Computed values

formula, case, theory, remark, "relaxation volume (charge +1, Fermi level at the valence band top) [Å³]", "relaxation volume (charge +1, Fermi level at the conduction band bottom) [Å³]", "slope of the formation energy with tensile biaxial strain in the (001) plane (charge +1, Fermi level at the valence band top) [meV/%]", "slope of the formation energy with tensile strain under uniaxial stress along [100] (charge +1, Fermi level at the valence band top, minimum over orientations) [meV/%]", "slope of the formation energy with tensile strain under uniaxial stress along [100] (charge +1, Fermi level at the valence band top, maximum over orientations) [meV/%]"
alpha-aluminum oxide, "Ir interstitial (Ir_i), most favourable atomic arrangement for each defect charge", HSE06 hybrid DFT, not checked against measurements, 20.1, 28.3, -349, -162, -97